Computed values

Calculations on CrMn2AlC (P4/mmm, No. 123) with r²SCAN yield a Mn NQCC (absolute value) of 80.3 MHz, a highest ν_NQR(Mn) of 23.8 MHz, an electric field gradient (EFG) V_zz at aluminum nuclei of -0.76 ×10²¹ V/m², an EFG asymmetry parameter η at the Al site of 0.49, an Al NQCC (absolute value) of 2.69 MHz and a highest ν_NQR(Al) of 0.774 MHz.

With r²SCAN+rVV10, we obtain for Cs3CdGe2Br9 (P-3m1, No. 164) an energy above the hull (EAH) of 16 meV/atom, an atomization energy per atom of 2.98 eV per atom and a D_calc of 4.57 g/cm^3.

Calculations on Ca4IrBi (C2/c, No. 15) with r²SCAN yield an average volume per atom of 30.8 Å³/atom.

Calculations on LaPd2SbAs (P4/nmm, No. 129) with r²SCAN yield a CIELAB lightness L* of 74, a CIELAB a* (+ red, − green) of -2, a color parameter b* of 2 and a metric chroma C*_ab of 3.

Calculations on BaAg(CO3)2 (C2/c, No. 15) with r²SCAN yield an electron density-of-states effective mass of 4.9 m_e, a CB effective density of states at room temperature of 2.7e+20 cm^-3, a ΔE to next CB (same spin) of 0.00 eV, a hole effective mass of 4.3 m_e, a hole density-of-states effective mass of 6.1 m_e and a VB effective density of states at room temperature of 3.8e+20 cm^-3.

With r²SCAN, we obtain for W4Cr9 (R-3m, No. 166) a shortest Cr–Cr distance of 2.32 Å and a distance between the nearest tungsten and chromium atoms of 2.71 Å.

Calculations on LaHf2Fe9 (R-3m, No. 166) with r²SCAN yield a μ_0M_s of 1.22 T and a spin polarization ratio at the Fermi level of -46 %.

With r²SCAN, we obtain for FrSbO(OH)4 (P-1, No. 2) a ⟨V_Bader⟩(Fr) of 39.5 Å^3, a ⟨V_Bader⟩(Sb) of 9.0 Å^3, a ⟨V_Bader⟩(O) of 16.8 Å^3 and a ⟨V_Bader⟩(H) of 2.0 Å^3.